Computed values

[r2SCAN+rVV10] 4H SiC (10-10) deposited on Pmc21 AlGaN2 (010) [wurtzite (10-10)]: work of separation = 2.58 J/m^2, shortest film–substrate distance = 1.59 Å, interfacial dipole shift = 0.701 eV
[r2SCAN+rVV10] P2/c MgWO4(010) on Fm-3m Li2S(111): work of separation = 0.415 J/m^2, shortest film–substrate distance = 2.01 Å, interfacial dipole shift = 0.181 eV